{"formula": "CaCoF4", "sg": "I41/a, no. 88", "xc": "r²SCAN+U", "mean spins with what they induce (Co) [μB]": 3}
{"formula": "CuMg2V2O8", "sg": "P21/c, no. 14", "xc": "DFT-r2SCAN", "mean spins with what they induce (Cu) [μB]": 1}